S substituting for Al at the Σ7 (321)[-111] symmetric tilt grain boundary in CsCl-type NiAl, most stable site, one solute atom per 0.92 nm² by DFT (r2SCAN) => shortest S-Ni distance from the solute 2.27 Å, shortest S-Al distance from the solute 2.57 Å, Bader charge of the S solute -0.92 e, Voronoi volume of the S solute 11.8 Å³
S substituting for Si at the (110) twin boundary in MnP-type NiSi, most stable site, one solute atom per 0.68 nm² by DFT (r2SCAN) => shortest S-Ni distance from the solute 2.22 Å, shortest S-Si distance from the solute 2.66 Å, Bader charge of the S solute -0.69 e, Voronoi volume of the S solute 12.8 Å³
S substituting for Ni at the coincidence interface of Pnma NiSi(010) with Ta-terminated WC-type TaN(0001), lowest-energy site, one solute atom per 1.42 nm², 5:19 surface unit cell match, twist angle 7.4°, TaN strain 3.5% and -3% by DFT (r2SCAN) (remark: an idealized interface, with no sites tried inside the TaN) => shortest S-Ni distance from the solute 2.21 Å, shortest S-Ta distance from the solute 2.38 Å, shortest S-Si distance from the solute 2.73 Å, Bader charge of the S solute -1.04 e, Voronoi volume of the S solute 14.4 Å³